* delta-MoN (space group P63mc), neutral Mo vacancy (site 2 of 2), 32-atom cell, N-rich: PBE (remark: doubtful) defect formation energy 0.11 eV